Calculations on a sheet of Janus SnSSe (P3m1) (1 layer) with PBE+D3(BJ) yield a hole mass (harmonic mean over directions) of 0.349 m_e. With PET-OMAD-S (machine-learned potential), we obtain for the (100) TaMo surface (Cmmm, orthorhombic) (11.3 Å thick) a surface energy of 3.36 J/m2. Calculations on a neutral vacancy on the O sublattice (6-fold site) in LaYAl2O6 (R32, rhombohedral) (40-atom supercell, referenced to the pure elements) with SevenNet-0 (machine-learned potential) yield a defect formation energy of 7.45 eV. Calculations on Bi at the Se position in Cd2HgS2Se (P3m1, trigonal) (1 in every 4 substituted) with PBE (remark: doubtful: the moment doesn't fit the electron count, so bands are partly filled on this k-mesh) yield a net spin moment of the cell of 0.667 μB and a largest spin moment on one atom of 0.197 μB. Calculations on W at the Zr position in HfZrTiN3 (P3m1, trigonal) (1 in every 4 substituted) with PBEsol yield a lattice constant a of 3.116 Å, a lattice constant c of 7.616 Å, a mean distance from the doped site to its 6 nearest neighbours of 2.226 Å and a change in volume per atom of -1.558 %. With r²SCAN, we obtain for Ti at the Hf position in HfTe2 (hafnium(IV) telluride) (Fd-3m, cubic) (1 in every 16 substituted) a lattice constant a of 11.51 Å, a mean distance from the doped site to its 6 nearest neighbours of 2.822 Å and a change in volume per atom of -0.877 %. Calculations on VCr2Ta3C6 (P3) with LDA yield a density of states within about 0.4 eV of the Fermi level of 0.465 states/eV per atom and an energy of mixing from VTaC2 and CrTaC2 in the P-6 structure of -12.75 meV/atom. With PBE, we obtain for Cs4Te5Se (Cm, monoclinic) a mean distance from Te to its nearest neighbour of 2.746 Å and a mean distance from Se to its nearest neighbour of 2.635 Å. Calculations on the (001) rutile-type ruthenia surface (4.6 Å thick) with MACE-MPA-0 (machine-learned potential) yield a surface energy of 1.74 J/m2. Calculations on the (11-20) MgCdSTe surface (R3m, rhombohedral) (4.3 Å thick) with HSE06 yield a theoretical smallest direct gap of 3.475 eV. Calculations on Ti2SO3 (Amm2, orthorhombic) with PBEsol yield an energy of formation of -2.57 eV/atom. With PET-OMat-S (machine-learned potential), we obtain for PtInGa (F-43m, cubic) a lowest optical phonon at the zone centre (negative if imaginary) of 118.5 cm⁻¹.